{"formula": "gaseous Al(CH2CHCH2)(CH3)2", "xc": "ωB97X-D3(BJ)", "dipole moment [D]": 0.70}
{"formula": "the reaction NbH3Cp2* → NbH3(Cp)* + (Cp)* on Si-terminated NbSi2(10-12)", "xc": "harmonic transition-state theory on rev-vdW-DF2", "remark": "this method missed its lab check on barriers", "log10 of the forward rate constant in s⁻¹ (200 °C)": 8.8, "log10 of the forward rate constant in s⁻¹ (300 °C)": 9.3, "log10 of the forward rate constant in s⁻¹ (400 °C)": 9.7, "log10 of the reaction probability per collision from the gas (300 °C)": 0.0}
{"formula": "hydroxylated monoclinic ZrO2(-111) with terminal OH, bridging OH and H2O densities of 2.3, 2.3 and 2.3 nm⁻² respectively", "case": "band of the O-H stretch of OH bonded to Zr (3 modes per cell), supercell cross-section 1.3 nm²", "xc": "GGA-PBEsol", "remark": "not checked against measurements; rough, from few k-points", "infrared intensity (per cell, summed over both in-plane directions) [km/mol]": 26}
{"formula": "bilayer of α-In2Se3-type Ga2Se3 (fourfold side up) on α-In2Se3-type Ga2Se3 (fourfold side down) in AbBcA CaBbC stacking", "case": "stacking order: bottom → top, anions: uppercase", "xc": "rev-vdW-DF2", "remark": "not checked against measurements", "valence band maximum relative to the vacuum above [eV]": -5.045, "conduction band minimum relative to the vacuum above [eV]": -4.341}
{"formula": "indium(III) arsenide (InAs)", "sg": "No. 216", "case": "90° Shockley partial, Burgers vector 1/6⟨112⟩, line along ⟨110⟩, glide plane (111), core structure: glide set, with the single-period reconstruction, dipole array with cores 21 Å apart", "xc": "LAK on r2SCAN geometries", "remark": "the same calculation in r2SCAN missed its lab check; a filled level lies in the conduction band, which a lone core would probably empty", "core energy above that of the lowest structure in r2SCAN (mean of the As and In cores) [eV/Å]": 0.024}
{"formula": "H2S adsorbed on amorphous SiO2 with 2.1 OSiMe3 and 2.1 OH per nm²", "case": "0.69 intact molecules per nm²", "xc": "RPA@PBEsol//r2SCAN+rVV10", "remark": "not checked against measurements; one small patch, and a learned potential made the glass; the surface is metastable, as it has a lower form", "adsorption energy (negative if bound) [eV]": -0.24}
{"formula": "reactant complex of the gas-phase reaction Hf(CH3CH(CH3)O)4 + SiH3OH → Hf(CH3CH(CH3)O)3(OSiH3) + CH3CH(CH3)OH", "case": "singlet; second reactant: a molecular model of a lone silanol, in its smallest model; surface modeled: silica", "xc": "PBE0-D3(BJ)//ωB97X-D3(BJ)", "remark": "not checked against measurements", "enthalpy at 298 K relative to the separated reactants [kJ/mol]": -62.0}
{"formula": "polar orthorhombic (Pca21) ZrO2 with Ca on 3.12% of the cation sites and Nb on 6.25% of the cation sites", "case": "0 GPa, Zr29Nb2CaO64 quasirandom supercell, single configuration", "xc": "r2SCAN+rVV10", "remark": "not checked against measurements", "Hill bulk modulus [GPa]": 203, "Hill shear modulus [GPa]": 106}